DFT results

crystal, symmetry, theory, cell volume per atom [Å³ per atom]
MgY₃Pd₂CuAl₂, "Amm2, orthorhombic", DFT-r2SCAN, 20.2
CuCdAlTe₃, "Cm, monoclinic", DFT-r2SCAN, 29.8
Li2CeN2, P-3m1, DFT-r2SCAN, 12.0
CuAgHgSiS₄, "I4̄, tetragonal", r2SCANh, 20.6